Computed values

We ran r2SCAN+U on triclinic CeBe3Ta4O12 (space group P-1, No. 2) and found that its heat of formation is -2.7 eV atom⁻¹. We ran r2SCAN+U on tetragonal KFePdF6 (space group P4/nmm, No. 129) and found that its max. atomic moment is 3.95 μB and its spontaneous magnetization is 0.26 T. We ran r2SCAN+rVV10 on monoclinic Zr2TiI6 (space group P2_1/m, No. 11) and found that its max. atomic moment is 1.51 μB, its spontaneous magnetization is 0.00 T and its energy advantage of parallel spin alignment over the best alternative arrangement is -67 meV per magnetic atom. We ran r2SCAN on Cs6KO2Br (space group P-6m2) and found that its cell volume per atom is 50 A^3/atom. When monoclinic La2YbScO6 (space group P2_1/c, No. 14) is calculated with r2SCAN, the heat of formation is -3.7 eV atom⁻¹. We ran r2SCAN+U on Mn2V3O8 (space group R-3) and found that its magnetic moment is 0.0 μB/atom. When BaSnS2 (P21/c) is measured, the band gap is 2.4 eV (monoclinic). When monoclinic BaSnS2 (space group P2_1/c, No. 14) is calculated with HSE06, the calculated minimum direct energy gap is 2.44 eV. We ran HSEsol on Li2ZnSiSe4 (space group Pmn21) and found that its cell volume per atom is 22 A^3/atom. When monoclinic CsFeOSe (space group C2/m, No. 12) is calculated with r2SCAN, the max. atomic moment is 3.31 μB, the spontaneous magnetization is 0.00 T and the energy advantage of parallel spin alignment over the best alternative arrangement is -452 meV per magnetic atom. When monoclinic Cu2ZrCl6 (space group C2/m, No. 12) is calculated with r2SCAN, the mass density is 3.15 g cm⁻³ and the cohesion energy is 3.80 eV atom⁻¹. We ran HSE06+D3 on Pt2SiS6 (space group P-31m) and found that its calculated minimum direct energy gap is 1.65 eV, its mass density is 6.42 g cm⁻³ and its E_compound − E_competing phases is -36 meV/atom. In experiments on Nb2C (β), the formation enthalpy is -195 kJ/mol, or -0.674 eV/atom (298.15 K). We ran r2SCAN+rVV10 on trigonal diniobium carbide (Nb2C) (space group P-3m1, No. 164) and found that its heat of formation is -0.6 eV atom⁻¹. We ran HSE06 on monoclinic KNaSO4 (space group Cc, No. 9) and found that its calculated VBM–CBM gap is 6.7 eV. We ran r2SCAN on Sc2RuHg3 (space group P4/mmm) and found that its cell volume per atom is 20 A^3/atom. We ran r2SCAN+U on monoclinic MgFeMo2O8 (space group P2/c, No. 13) (remark: the magnetic order is undecided) and found that its magnetic moment is 0.3 μB/atom. When NaVSi2O6 (space group C2/c) is calculated with r2SCAN+U, the modulus of rigidity (G) is 75 GPa and the modulus of elasticity is 188 GPa. We ran PBE on orthorhombic AuTe2I (space group Pmma, No. 51) and found that its mass density is 7.43 g cm⁻³, its E_compound − E_competing phases is 18 meV/atom, its cohesion energy is 2.40 eV atom⁻¹ and its density of states at the Fermi energy is 0.11 per eV per atom. When orthorhombic MnFeAlB2 (space group Amm2, No. 38) is calculated with PBE, the heat of formation is -0.4 eV atom⁻¹. When cubic calcium nitride fluoride (Ca2NF) (space group Fd-3m, No. 227) is calculated with an optimally tuned hybrid, the calculated VBM–CBM gap is 3.6 eV. When hexagonal rubidium selenide (Rb2Se) (space group P-62m, No. 189) (gap: HSE06, wavelength: 589, thickness: 500) is calculated with an independent-particle absorption spectrum (r2SCAN+rVV10, shifted to HSE06's gap), the calculated absorption onset relative to the band gap is 0.22 eV, the polarization anisotropy of the absorption onset is 0.23 eV, the abs. coeff. (589 nm) is 0.00 per μm, the theoretical maximum solar cell efficiency for a film 500 nm thick is 9.7 %, the index of refraction at 589 nm is 2.02 and the optical birefringence at 589 nm is 0.015. We ran PBE on Ta2Be (space group I4/mcm) and found that its cell volume per atom is 15 A^3/atom. We ran PBE on cubic MgCu2Ga (space group Fm-3m, No. 225) and found that its magnetic moment is 0.0 μB/atom. We ran r2SCAN on trigonal lithium molybdenum selenide (LiMo3Se3) (space group P-3, No. 147) and found that its cell volume per atom is 21 A^3/atom. We ran r2SCAN+U on hexagonal Ba2NiRhO6 (space group P6_3mc, No. 186) and found that its heat of formation is -1.9 eV atom⁻¹.